Calculated properties

A neutral Au-on-Bi antisite in Au2Bi [Fd-3m] (24-atom cell) was studied in optB86b-vdW, where its density of states within about 0.4 eV of the Fermi level equals 0.311 states/eV per atom.
Carbon on the nitrogen site (C$_\text{N}$) in Ca$_{2}$N [R$\bar{3}$m] (with 25% carbon) was studied in PBEsol, where its density of states within about 0.4 eV of the Fermi level equals 0.400 states/eV per atom.